DFT results

[rev-vdW-DF2] NbCp2 adsorbed on Si-terminated NbSi2(10-12): shortest bond from adsorbate Nb to surface Si = 2.57 Å, shortest bond from adsorbate Nb to surface Nb = 2.93 Å, shortest bond from adsorbate C to surface Si = 1.97 Å, shortest bond from adsorbate C to surface Nb = 2.46 Å, longest C-C bond length within the adsorbate = 1.50 Å, longest Nb-C bond length within the adsorbate = 2.50 Å
[r²SCAN] gallium zinc oxide (amorphous, 1 Ga per 5 Zn), O atom (bonded to 4 Zn; 3.58 Å from the defect) at interstitial H (charge -1; as a hydroxyl; nearest metals Ga at 2.4 Å, Zn at 2.5 Å, Zn at 2.5 Å, Zn at 2.6 Å and Zn at 3.0 Å) (remark: not checked against measurements; a learned potential made the glass; it may ionize in a larger cell; metals trap two of the electrons, and in HSE06 such forms are almost never as stable as charge +1; includes a lasting rearrangement of the glass; without the cell's charged background, about 0.2 eV higher per unit of positive charge; with the core hole its sign may differ): initial-state O 1s binding-energy shift (relative to its element's mean in the defect-free film) = -0.26 eV, initial-state O 1s binding-energy shift (relative to the same atom without the defect) = -0.10 eV
[PBE0-D3(BJ)//ωB97X-D3(BJ)] gas-phase dissociation MoCpMe2 → MoCpMe + CH3 (remark: not checked against measurements; a ground state's spin is unsure): bond dissociation energy at 0 K = 2.33 eV
[rev-vdW-DF2] HI* on Si-terminated Mo5Si3(110) (remark: this method missed its lab check on binding energies; some starts fell apart, so it may be short-lived): harmonic free energy of adsorption at 10 Pa (200 °C) = 0.61 eV, harmonic free energy of adsorption at 10 Pa (300 °C) = 0.83 eV, harmonic free energy of adsorption at 10 Pa (400 °C) = 1.06 eV
[ωB97M-V without VV10//ωB97X-D3(BJ)] gaseous MoF5(NHMe), name: pentafluoro(methylamido)molybdenum: dipole moment = 5.19 D
[HSE06 ΔSCF on r²SCAN geometries] diamond cubic Si in Fd-3m, Te on Si's site next to interstitial Cl, charge +1, atom: Cl with 1 Si at 2.07 Å and 1 Te at 2.73 Å, part of the defect (remark: such values missed their lab check, which had only other elements; one k-point can split like atoms by about 0.3 eV): core-level Cl 2p binding-energy shift (relative to interstitial Cl at charge +1) = -1.22 eV
[r²SCAN+rVV10] clean Mo(110) surface, N atom (in C8H24N4Ta; bonded to 2 C and Ta, and to Mo of the surface; one of 3 alike) of the adsorbed product of the step Ta(NMe2)5 → Ta(NMe2)4* + NMe2*, adsorption density 0.89 nm⁻² (remark: the product may have lower forms): bond length N-C = 1.47 Å, bond length N-Ta = 2.08 Å, bond length N-Mo (to the surface) = 2.31 Å, height above the adsorbate-free surface's top heavy atom = 2.4 Å
[r²SCAN with HSE06 band edges + a polaron self-interaction correction] zircon-type ZrSiO4, As_Zr center (remark: may be too deep; a charge may not be stable; the host's gap may be too narrow; this method missed its lab check): transition level above valence band (0/-1) = 2.02 eV, transition level below conduction band (0/-1) = 4.43 eV
[LAK on r²SCAN geometries] amorphous In-Ga-Zn-O (In:Ga:Zn = 3:1:1), O atom (of a hydroxyl; neighbours Zn at 2.07 Å (which has 5 O), Zn at 2.24 Å (4 O), In at 2.27 Å (6 O); H at 0.982 Å; 0.98 Å from the defect) at interstitial H (charge -1; as a hydroxyl; nearest metals Zn at 2.3 Å, Zn at 2.4 Å, Ga at 2.5 Å, Ga at 2.6 Å and In at 2.6 Å) (remark: such values missed their lab check; a learned potential made the glass; it may ionize in a larger cell; metals trap two of the electrons, and in HSE06 such forms are almost never as stable as charge +1): quadrupole coupling C_Q of ¹⁷O = -5.16 MHz, field-gradient asymmetry η = 0.75
[PBE0-D3(BJ)//ωB97X-D3(BJ)] gaseous [GaH3]2, name: gallium trihydride dimer (remark: not checked against measurements): adiabatic ionization energy (the cation is in loosely held pieces) = 8.88 eV, adiabatic electron affinity (the anion is rearranged) = 0.70 eV, anion vertical detachment energy (the anion is rearranged) = 3.03 eV
[r²SCAN+rVV10] (0001) surface of α-Al2O3 with 0.7 HF per nm² adsorbed on the clean surface, simulation cell with a 1.37 nm² cross-section parallel to the surface: highest occupied level of the slab (relative to vacuum) = -7.02 eV, lowest unoccupied level of the slab (relative to vacuum) = -1.82 eV
[optB88-vdW//rev-vdW-DF2] Ti(CH3C(CH3)O) adsorbed on Al-terminated Al3Ti(110) (remark: the same calculation in rev-vdW-DF2 missed its lab check): formation energy (against Ti(s), CH4(g), H2O(g) and H2(g)) = 1.28 eV
[optB88-vdW//r²SCAN+rVV10] clean Co(0001) surface, reaction [C5H14NSi]* + HfCl4 → Cl* + [C5H14NSi]HfCl3* at a full inhibitor layer of (dimethylamino)trimethylsilane (bound by SiMe3(NMe2) → SiC5H14N* + ½ H2; 2.0 per nm²), cell footprint 1.47 nm² (remark: not checked against measurements; the top may be a constrained point on the way into the layer): transition-state energy (relative to the separated reactants) = -0.71 eV
[r²SCAN+rVV10] a-SiO2 (4.1 OH/nm²), reaction O-H* + Ru(chd)(CO)3 → O-Ru(CO)3(chd·H)* (Ru(chd)(CO)3 = tricarbonyl(1,3-cyclohexadiene)ruthenium) at a full inhibitor layer of (dimethylamino)trimethylsilane (bound by SiMe3(NMe2) + H* → SiC3H9* + C2H7N; 2.8 per nm²), less one molecule per cell,, cell footprint 1.45 nm² (remark: one patch of a glass that a learned potential made; the slab has a lower form): Bader charge of the reacting O atom at the transition state = -1.51 e, Bader charge of the reacting H atom at the transition state = 0.29 e, Bader charge of the reacting Ru atom at the transition state = 0.97 e, Bader charge of the reacting C atom at the transition state = -0.19 e
[r²SCAN] monoclinic HfO2, N_i–F_O pair, lowest-energy configuration for each charge state (remark: the pair may not be bound; not checked against measurements): transition level above valence band (+2/0) = 1.43 eV, pressure coefficient of the transition level's height above the valence band (+2/0) = 12 meV/GPa, pressure coefficient of the transition level's depth below the conduction band (+2/0) = -7 meV/GPa
[PBEsol with a finer k-mesh on r²SCAN+rVV10 geometries] ferroelectric orthorhombic (Pca2_1) ZrO2(001) sandwiched between WSi2(110) electrodes under short-circuit conditions, 8 cation planes thick, tetragonal WSi2 strained to fit the film, abrupt single-domain model, polarization counted from cubic fluorite (remark: the same calculation in HSE06 missed its lab check; the electrode is strained by up to 7.2%): electron barrier (interface that the polarization points away from) = 1.15 eV, electron barrier (interface that the polarization points toward) = 1.72 eV, hole barrier (interface that the polarization points away from) = 2.71 eV, hole barrier (interface that the polarization points toward) = 2.14 eV
[PBE0-D3(BJ)//ωB97X-D3(BJ)] vapor-phase elimination of atomic H from RhH(CO)3 to give Rh(CO)3 (remark: not checked against measurements): bond dissociation energy at 0 K = 2.91 eV
[a collision-limit estimate on ωB97M-V//PBE0-D3(BJ)] gas-phase reaction BCl2(OtBu) → BCl2 + OtBu (remark: not checked against measurements): log10 of an upper bound on the high-pressure rate constant in s⁻¹ (200 °C) = -43.2, log10 of an upper bound on the high-pressure rate constant in s⁻¹ (300 °C) = -32.2, log10 of an upper bound on the high-pressure rate constant in s⁻¹ (400 °C) = -24.5
[r²SCAN] 4H-SiC, Fe_i center, total magnetization (μB): 0 for q = +2, 1 for q = +1, metastable minimum for q = +1 (remark: from an extrapolated curve; such barriers missed their lab check, and real ones can be far lower): classical capture barrier from the configuration-coordinate curves (electron capture at charge +2) = 1.39 eV
[r²SCAN+rVV10] a free-standing (110) film of 8 cation layers cut from tetragonal (P42/nmc) Hf0.5Zr0.5O2, indexed on a 3.6 × 3.6 × 5.2 Å cell, Hf and Zr in alternate planes, bare (remark: not checked against measurements; it may have no barrier to the lower form; only metastable): mean cation Bader charge in cation layer 1 (counted from the surface, mean of both faces) = 2.60 e, mean cation Bader charge in cation layer 2 (counted from the surface, mean of both faces) = 2.67 e, mean cation Bader charge in cation layer 3 (counted from the surface, mean of both faces) = 2.67 e, mean cation Bader charge in cation layer 4 (counted from the surface, mean of both faces) = 2.68 e
[r²SCAN+rVV10] SrTiO3 perovskite (2 In_Ti + 1 O vacancy per 4 f.u.), most stable ordering identified (Cm), optimized at zero stress (remark: not checked against measurements): mean bond length of Sr = 2.670 Å, shortest bond of Sr = 2.510 Å, effective coordination number of Sr = 8.1, largest displacement of Sr from its ideal site = 0.41 Å, mean bond length of In = 2.104 Å, shortest bond of In = 2.003 Å
[HSE06-D3(BJ)//r²SCAN+rVV10] bare GaAs(110) surface, reaction Ga(CH3)3(g) → Ga(CH3)2* + CH3* (dissociative adsorption; Ga(CH3)2 goes to the As atom and CH3 to the Ga atom) at two bonded surface atoms (bare Ga and bare As), cell cross-section 1.35 nm² parallel to the surface (remark: not checked against measurements): reaction energy (from the separated reactants to the product) = -1.64 eV
[CCSD(T)//PBE0-D3(BJ)] the gas-phase reaction WO2I2 → WO2I + I (remark: not checked against measurements): reaction enthalpy at 298 K = 310.8 kJ/mol
[r²SCAN] wurtzite-structure AlN containing 4.17 at.% lithium and 4.17 at.% phosphorus relative to total cations, fully relaxed, single Al44Li2P2N48 SQS (remark: the same calculation in r2SCAN+rVV10 missed its lab check): optical permittivity perpendicular to c = 4.21, optical permittivity along c = 4.39
[B3LYP-D4/C-PCM] the second transition state in the aqueous cleavage of the Hf-O bond of Hf(OH)3-OHf(OH)3 (a cluster model of HfO2) by HBr, 3 further explicit waters, etchant at 1 mol/L, its parts already together, a path on which the metal first binds the new group; at this point: Hf-O breaks: Hf-O distance (bond to the leaving group) = 3.193 Å, magnitude of the imaginary frequency = 84 cm-1
[HSE06-D3(BJ)//r²SCAN+rVV10] hydrogen-passivated Ge(100)-2×1 surface with one hydrogen atom on each dimer atom, etch step (*Ge)2(*GeH)GeF + H2O(g) → (*Ge)2GeF(OH) + *GeH2 (H2O breaking the Ge-Ge dimer bond), computational cell spanning 1.28 nm² in the surface plane (remark: its k-points omit Γ, so the gap may be too wide): calculated gap of the thin slab with its surface states (before the step) = 1.75 eV, highest occupied level of the slab (before the step, relative to vacuum) = -5.41 eV, lowest unoccupied level of the slab (before the step, relative to vacuum) = -3.66 eV, calculated gap of the thin slab with its surface states (at the transition state) = 1.78 eV, calculated gap of the thin slab with its surface states (with the products adsorbed) = 1.83 eV
[optB88-vdW//rev-vdW-DF2] bond scission of adsorbed CHCHCCHCHO that gives CCHCCHCHO* and H* on ruthenium (0001) (remark: the same calculation in rev-vdW-DF2 missed its lab check): activation barrier from the adsorbed reactant = 0.37 eV
[LAK ΔSCF on r²SCAN geometries] low-density a-InGaZnO4 model with ρ = 4.75 g·cm⁻³, Ga atom (neighbours O at 1.83, 1.92, 1.92 and 2.06 Å; H at 1.71 Å; nearest metal Zn at 2.89 Å; 1.71 Å from the defect) at interstitial H (charge -1; as H on metal; nearest metals Ga at 1.7 Å, In at 2.0 Å, In at 2.4 Å, In at 3.2 Å and Ga at 3.4 Å) (remark: not checked against measurements; a learned potential made the glass; usually not the lowest form at this charge; without the cell's charged background, about 0.2 eV higher per unit of positive charge): core-level Ga 2p binding-energy shift (relative to its element's mean in the defect-free film) = -0.27 eV
[PBEsol + Boltzmann transport with a constant mean free path] LaBi in Fm-3m, r2SCAN structure (remark: not checked against measurements; without dispersion, so weakly bound layers or chains may lie too far apart): transverse orbital magnetoresistance Δρ/ρ (averaged over three axes, with field times mean free path at 100 T nm) = 3.4 %, transverse orbital magnetoresistance Δρ/ρ (averaged over three axes, with field times mean free path at 1000 T nm) = 140 %, longitudinal orbital magnetoresistance Δρ/ρ (averaged over three axes, with field times mean free path at 100 T nm) = 0.30 %, longitudinal orbital magnetoresistance Δρ/ρ (averaged over three axes, with field times mean free path at 1000 T nm) = 2.7 %
[HSE] CuAu-ordered GaAlAs2 in No. 115, La_Ga center, chemically ordered alloy (remark: this charge state isn't settled): distance from the La atom to its nearest neighbour, As (charge 0) = 2.82 Å, displacement of the La atom from the lattice site (charge 0) = 0.10 Å
[r²SCAN+rVV10] a free-standing (001) film of 5 cation layers cut from polar orthorhombic (Pca21) ZrO2, polar axis c, bare, faces named by its polarization as cut (remark: not checked against measurements; the film left that phase as it relaxed, and what it became depends on the search): mean bond length of O bound to 2 cations (at the polarization's positive face) = 2.04 Å, mean Bader charge of O bound to 2 cations (at the polarization's positive face) = -1.27 e, mean bond length of O bound to 3 cations (at the polarization's positive face) = 2.07 Å, mean Bader charge of O bound to 3 cations (at the polarization's positive face) = -1.29 e, mean bond length of O bound to 4 cations (at the polarization's positive face) = 2.26 Å, mean Bader charge of O bound to 4 cations (at the polarization's positive face) = -1.37 e
[HSE] bixbyite In2O3, Co_In center, lowest-energy configuration for each charge state (remark: not checked against measurements): transition level above valence band (+1/0) = 0.90 eV, pressure coefficient of the transition level's height above the valence band (+1/0) = 26 meV/GPa, pressure coefficient of the transition level's depth below the conduction band (+1/0) = 11 meV/GPa